MoCoCu2 in #38, +3% uniaxial strain along [100], other dimensions held | SevenNet-0 (machine-learned potential) | strain energy E_s: 8.446 meV atom⁻¹ | axial stress under uniaxial loading (tensile positive): 6.742 GPa
Fe2Pt3Ni3 in P4mm, -1% biaxial strain in the (001) plane | PET-OMat-S (machine-learned potential) | strain energy E_s: 2.123 meV atom⁻¹ | average in-plane stress (tensile positive): -2.615 GPa
LaLuAl2O6 in #51, -3.6% biaxial strain in the (010) plane, other dimensions held | SevenNet-0 (machine-learned potential) | strain energy E_s: 42.98 meV atom⁻¹ | average in-plane stress (tensile positive): -19.61 GPa
4H-SiC in #186, +2.25% biaxial strain in the (0001) plane | non-SCC DFTB (tight binding) | strain energy E_s: 15.38 meV atom⁻¹ | average in-plane stress (tensile positive): 9.323 GPa